the aqueous half-reaction [RuO4] + H2O + H⁺ + e⁻ ⇌ [RuO3(OH)(H2O)] was studied in ωB97M-V/SMD//B3LYP-D4 with no outer waters (remark: this method missed its lab check; the method's mean absolute error on like measurements is 0.49 V), where its standard-state reduction potential referenced to SHE equals 1.16 V. the aqueous half-reaction [Te(OH)6] + 2 H⁺ + 2 e⁻ ⇌ [TeO(OH)2(H2O)2] + H2O was studied in ωB97M-V/SMD//B3LYP-D4 with 12 explicit outer waters (remark: the method's mean absolute error on like measurements is 0.19 V), where its standard-state reduction potential referenced to SHE equals 0.92 V.